rev-vdW-DF2//r²SCAN+rVV10 gives the etch step (*O)SiF3 + CF3(g) → *O• + SiF3(CF3)(g) (CF3• breaking the last Si-O back bond, from the Si side; once the site has reacted with 2 HF) on low-cristobalite SiO₂(101) surface with 4.9 F per 100 Å² (1.63 nm² surface cell) (remark: not checked against measurements) an energy of adsorption before reaction (negative = favourable) of -0.10 eV, an E_rxn (non-interacting products minus non-interacting reactants) of 2.35 eV, a reaction energy ΔEr (free reactants to adsorbed products, desorption excluded) of 1.99 eV and an energy required to desorb the volatile reaction product of 0.36 eV. HSE06-D3(BJ)//r²SCAN+rVV10 predicts that the reaction O-H* + SiH3(NiPr2) → O-SiH3* + HNiPr2 (first ligand exchange) on hydroxylated bixbyite Y₂O₃(111) (3.1 bridging OH nm⁻²) (1.94 nm² surface cell) (remark: not checked against measurements) has a ΔE_ads before reaction (negative if bound) of -1.60 eV, a reaction energy with both reactants and products at infinite separation of -0.31 eV, a reaction energy for the lowest-energy site found, between separated reactants and separated products of -1.11 eV, an E(adsorbed products) − E(separated reactants), before desorption of -1.25 eV and an energy needed to release the adsorbed product into the gas phase of 0.94 eV. HSE06-D3(BJ)//r²SCAN+rVV10 predicts that the reaction O-GaEt2* + H2O → O-GaEt(OH)* + C2H6 (co-reactant's ligand exchange; following O-H* + GaEt3 → O-GaEt2* + C2H6; the grafted Ga is bonded to one O and one OH of the surface) on hydroxylated bixbyite In₂O₃(111) (3.4 bridging OH nm⁻²) (1.78 nm² surface cell) (remark: not checked against measurements) has a ΔE_ads before reaction (negative if bound) of -1.04 eV, a reaction energy with both reactants and products at infinite separation of -0.70 eV, a reaction energy for the lowest-energy site found, between separated reactants and separated products of -1.10 eV, an E(adsorbed products) − E(separated reactants), before desorption of -1.03 eV and an energy needed to release the adsorbed product into the gas phase of 0.34 eV. RPBE//r²SCAN+rVV10 gives the etch step COF2(g) → COF (on 1 Ga and 1 O) + F (on 2 Zn), with the surface's O-Ga and In-O formed (COF2 breaking its C-F bond) on clean a-InGaZnO₄ surface (1.16 nm² surface cell) (remark: not checked against measurements; one patch of a glass that a learned potential made; the adsorbed state is a chemically bound adduct; the path starts from an adduct) an energy of adsorption before reaction (negative = favourable) of 0.24 eV. RPBE//r²SCAN+rVV10 predicts that the reaction SiCl4(g) → SiCl3* + Cl* (dissociative adsorption; the two halves go to neighbouring atoms of two dimers in one row) at whichever two nearby dimer atoms give the lowest path (bare Ge and bare Ge) on clean germanium (001) surface with a 2×1 reconstruction (2.56 nm² surface cell) (remark: not checked against measurements) has a ΔE_ads before reaction (negative if bound) of 0.29 eV, an energy change on going from the separated reactants to the product of -0.57 eV and an energy of the product at the best site found, relative to the separated reactants of -0.74 eV. rev-vdW-DF2//r²SCAN+rVV10 gives the etch step SF6(g) → 2 F (each on 2 Ru) + SF4 (on 1 Ru), where the SF4 is held only through its F, with no bond from its S to the surface (SF6 breaking its S-F bond) on bare Ru(10-10) (0.92 nm² cell) (remark: not checked against measurements; its electronic state is in doubt; r2SCAN+rVV10's magnetism here may be an artefact) an adsorption energy of the reactant in the initial state, negative when bound of -0.20 eV and an energy change from the separated reactants to the product of -3.38 eV. HSE06-D3(BJ)//r²SCAN+rVV10 predicts that the ligand transfer F* + AlCl(CH3)2 → Cl* + AlF(CH3)2, which hands Cl to a top La atom (originally bonded to 9 F; already with 2 Cl in place of as many F) on LaF₃(0001) (1.33 nm² surface cell) (remark: not checked against measurements) has an adsorption energy of the reactant in the initial state, negative when bound of -1.97 eV, an energy of the separated products relative to the separated reactants of -0.41 eV, an energy of the adsorbed products relative to the separated reactants, before desorption of -2.42 eV and an energy of the desorbed gaseous product relative to its adsorbed state of 2.01 eV. r²SCAN+rVV10 gives the etch step SF6(g) → F (on 1 Ga) + SF5 (on 1 N) (SF6 breaking its S-F bond) on uncovered GaN (10-10) crystal face (0.99 nm² surface cell) (remark: not checked against measurements) an energy of adsorption before reaction (negative = favourable) of -0.37 eV and an E_rxn (product minus isolated reactants) of -2.36 eV. r²SCAN+rVV10 predicts that the etch step (*N)2(*NH)Si(CF3) + HF(g) → (*N)2SiF(CF3) + *NH2 (HF breaking the Si-N back bond (to *NH)) on β-Si₃N₄(0001) with NH₂ and NH coverages of 6.0 and 6.0 nm⁻² (1.50 nm² surface cell) (remark: not checked against measurements) has an energy of adsorption before reaction (negative = favourable) of -0.81 eV. ωB97M-V//r²SCAN+rVV10 gives the ligand transfer F* + NbCl5 → Cl* + NbFCl4, which hands Cl to a top In atom (originally bonded to 6 F) on InF₃(01-12) (1.17 nm² surface cell) (remark: not checked against measurements) an adsorption energy of the reactant in the initial state, negative when bound of -1.65 eV and an energy of the separated products relative to the separated reactants of -0.61 eV. HSE06-D3(BJ)//r²SCAN+rVV10 gives the etch step Cl2(g) → Cl (held as an anion, near the surface but with no covalent bond to it) + Cl (on the site's own Si and its neighbour Ge), with the surface's Si-Ge parted (the first reaction of Cl2 near the Si-Ge back bond of (*Ge)2(*GeCl)SiCl; Ge in place of three of the site's Si neighbours) on (2×1) Si(100) with one chlorine atom chemisorbed on each atom of the surface dimers (1.18 nm² surface cell) (remark: not checked against measurements) an energy of adsorption before reaction (negative = favourable) of -0.21 eV and an E_rxn (product minus isolated reactants) of 0.09 eV. RPBE//r²SCAN+rVV10 predicts that the etch step F2(g) → 2 F (together on a further Si), with the surface's Ge-Si and Si-F parted, and Ge-F formed (the first reaction of F2 near the Ge-Si back bond of (*Si)GeF3; once the site has reacted with 2 F2) on F-terminated Si₀.₅Ge₀.₅(100)-(2×1) surface with one F per dimer atom (near the site: one Si atom starts bonded to Si at 2.35, Si at 2.37, Si at 2.37, Ge at 2.38 Å, 1.22 nm² cell) (remark: not checked against measurements; one random arrangement of the alloy) has an adsorption energy of the reactant in the initial state, negative when bound of 0.16 eV and an energy change from the separated reactants to the product of -5.84 eV. r²SCAN+rVV10 gives the reaction O-H* + Sn(OMe)4 → O-Sn(OMe)3* + MeOH (first ligand exchange) on hydroxylated α-phase Al₂O₃(0001) at 15.3 bridging OH per nm² (1.37 nm² supercell) (remark: not checked against measurements) a pre-reaction adsorption energy (negative = energetically favorable) of -2.10 eV, an E_rxn (non-interacting reactants to non-interacting products) of -1.30 eV, a net energy change from isolated reactants to isolated products at the most favorable site examined of -1.97 eV, an energy of reaction with all products still adsorbed, relative to the isolated reactants of -2.10 eV and an energy change on desorption of the product molecule (adsorbed → gas) of 0.80 eV. r²SCAN+rVV10 gives the reaction NH3(g) → NH2* + H* (dissociative adsorption) at two neighbouring top atoms (bare C and bare C) on diamond (111) (H-terminated apart from the reacting site) (0.88 nm² surface cell) (remark: not checked against measurements; a structure isn't fully relaxed; its electronic state is in doubt) a ΔE_ads before reaction (negative if bound) of -0.25 eV and an energy change on going from the separated reactants to the product of -3.17 eV. r²SCAN+rVV10 predicts that the reaction Al(CH3)3(g) → Al(CH3)2* + CH3* (dissociative adsorption; Al(CH3)2 goes to the N atom and CH3 to the In atom) at two top atoms that face each other across a trough (bare In and bare N) on clean InN (10-10) (1.61 nm² surface cell) (remark: not checked against measurements) has a ΔE_ads before reaction (negative if bound) of -2.54 eV and an energy change on going from the separated reactants to the product of -2.54 eV. rev-vdW-DF2//r²SCAN+rVV10 gives the ligand transfer F* + AlCl(CH3)2 → CH3* + AlFCl(CH3), which hands CH3 to a top Al atom (originally bonded to 5 F) on α-AlF₃ (11-20) (1.39 nm² surface cell) (remark: not checked against measurements) an adsorption energy of the reactant in the initial state, negative when bound of -2.00 eV, an energy of the separated products relative to the separated reactants of -0.18 eV, an energy of the adsorbed products relative to the separated reactants, before desorption of -2.19 eV and an energy of the desorbed gaseous product relative to its adsorbed state of 2.02 eV.